Calculated properties

Crystal	Space group	Functional	Result
Zr2ReTc3 intermetallic	R-3m	r2SCAN meta-GGA	calculated density 10.72 g/cc; energy relative to competing phases 27 meV atom⁻¹; cohesive energy per atom 6.63 eV atom⁻¹; density of states at the Fermi energy 1.17 per eV per atom
CaNiAsH	P3m1	r2SCAN meta-GGA	calculated density 4.88 g/cc; energy relative to competing phases 1 meV atom⁻¹; cohesive energy per atom 3.72 eV atom⁻¹; density of states at the Fermi energy 0.39 per eV per atom
BaAs3	C2/m	r2SCAN+rVV10	calculated density 5.48 g/cc; energy relative to competing phases -26 meV atom⁻¹; cohesive energy per atom 3.65 eV atom⁻¹; density of states at the Fermi energy 0.06 per eV per atom
WO2F2	Fmm2	r2SCAN+rVV10	calculated density 6.79 g/cc; energy relative to competing phases -40 meV atom⁻¹; cohesive energy per atom 5.79 eV atom⁻¹
LiSn intermetallic	Pm-3m	r2SCAN+rVV10	calculated density 5.28 g/cc; cohesive energy per atom 2.87 eV atom⁻¹; density of states at the Fermi energy 0.295 per eV per atom
LiCdGa4	P-6m2	r2SCAN meta-GGA	calculated density 5.93 g/cc; energy relative to competing phases 75 meV atom⁻¹; cohesive energy per atom 2.43 eV atom⁻¹; density of states at the Fermi energy 0.25 per eV per atom
InTeBr	P2_1/c	r2SCAN+rVV10	calculated density 5.13 g/cc; energy relative to competing phases -10 meV atom⁻¹; cohesive energy per atom 2.90 eV atom⁻¹
potassium calcium iridium hydride (KCaIrH6)	P3m1	r2SCAN meta-GGA	calculated density 3.88 g/cc; cohesive energy per atom 3.23 eV atom⁻¹
Ag4TeSeS6	Cm	DFT (PBEsol)	calculated density 5.60 g/cc; density of states at the Fermi energy 0.31 per eV per atom
lithium calcium carbide (Li2CaC)	Pmmn	r2SCAN meta-GGA	calculated density 1.96 g/cc; cohesive energy per atom 2.96 eV atom⁻¹; density of states at the Fermi energy 0.071 per eV per atom
ZnCeAsN	P4/nmm	r2SCAN meta-GGA	calculated density 6.83 g/cc; energy relative to competing phases -112 meV atom⁻¹; cohesive energy per atom 4.42 eV atom⁻¹
TcIr7 intermetallic	Fm-3m	r2SCAN meta-GGA	calculated density 21.14 g/cc; energy relative to competing phases 38 meV atom⁻¹; cohesive energy per atom 7.09 eV atom⁻¹; density of states at the Fermi energy 0.91 per eV per atom
GeAs4Te7	P-3m1	optB86b-vdW	calculated density 6.33 g/cc; energy relative to competing phases 1 meV atom⁻¹
ScRhCu3Zn	R3m	r2SCAN meta-GGA	calculated density 8.29 g/cc; energy relative to competing phases 59 meV atom⁻¹; cohesive energy per atom 4.12 eV atom⁻¹; density of states at the Fermi energy 0.71 per eV per atom
PbSr2B6S12	Cc	r2SCAN meta-GGA	calculated density 2.97 g/cc; energy relative to competing phases 19 meV atom⁻¹; cohesive energy per atom 4.67 eV atom⁻¹
cesium protactinium oxide (CsPaO3)	Pm-3m	r2SCAN meta-GGA	calculated density 7.87 g/cc; energy relative to competing phases -133 meV atom⁻¹; cohesive energy per atom 6.41 eV atom⁻¹